First-principles data

monoclinic YBiSnO6 (P21/c, monoclinic) | r2SCAN+rVV10 | volume: 12.9 Å³ per atom
monoclinic Ca5Zr3Ge7TeO28 (Pm, monoclinic) | DFT (r2SCAN) | crystal density: 5.36 g/cm^3 | ΔE vs. competing phases: 22 meV/atom | cohesive energy per atom: 5.64 eV atom⁻¹
hexagonal vanadium digermanide (P6222, hexagonal) | DFT (r2SCAN) | bulk modulus: 145 GPa
hexagonal Nb3C2N (P63/mmc, hexagonal) | DFT (r2SCAN) | bulk modulus: 311 GPa
monoclinic FePtInO5 (Cc, monoclinic) | r2SCAN+U | enthalpy of formation: -1.36 eV atom⁻¹
FePdSnGeS4 (Pc) | r2SCAN+rVV10 | enthalpy of formation: -0.47 eV atom⁻¹
YCoRu (Imma) | DFT (r2SCAN) | net magnetization: 0.00 μB/atom
Ca3ZnCoO6 (C2/c) | r2SCAN+U | G-modulus: 63 GPa | modulus of elasticity in tension: 162 GPa